Simulation summary

regular Si-Si bond with added 2 F near the interface of nitrided SiO2 on Si(001), 1.2 Å into the Si from interface 1 / DFT (r2SCAN) (remark: one site in one model; shallow levels aren't counted) / most stable charge state over the full Si bandgap 0.00 e